Simulation summary

HSE06 on r²SCAN geometries predicts that an O atom (bonded to 1 In and 2 Ga; 3.28 Å from the defect) at an O vacancy holding two H (charge +2; as one H on metal and a hydroxyl; the missing O was bonded to 2 In and 1 Ga; nearest metals Ga at 1.9 Å, In at 2.0 Å, In at 2.3 Å, Ga at 3.3 Å and Zn at 3.6 Å) in a-InGaZnO$_{4}$ (cooling rate 3 K/ps) (remark: such values missed their lab check; a learned potential made the glass) has a ¹⁷O quadrupole coupling constant (C_Q) of 6.24 MHz.